DFT results

rhombohedral lead cadmium iodide Pb<sub>3</sub>CdI<sub>8</sub> (space group R-3m) by r²SCAN+rVV10 → formation energy per atom -0.72 eV/atom
orthorhombic molybdenum rhenium nitride MoReN (space group Pnnm) by DFT-r2SCAN → formation energy per atom -0.30 eV/atom
tetragonal lead platinum selenide Pb<sub>31</sub>PtSe<sub>32</sub> (space group P4/mmm) by HSEsol → formation energy per atom -0.56 eV/atom
orthorhombic zirconium germanide Zr<sub>5</sub>Ge<sub>3</sub> (space group Pnma) by DFT-r2SCAN → formation energy per atom -0.83 eV/atom
triclinic TlSrPb<sub>3</sub>V<sub>3</sub>O<sub>12</sub> (space group P-1) by DFT-r2SCAN → formation energy per atom -2.24 eV/atom
orthorhombic perovskite neodymium scandium oxide by DFT-r2SCAN → formation energy per atom -3.80 eV/atom
tetragonal iron palladium (space group P4/nmm) by DFT-r2SCAN → formation energy per atom -0.12 eV/atom
orthorhombic zinc aluminum telluride (space group Pnma) by HSE06+D3 → formation energy per atom -0.49 eV/atom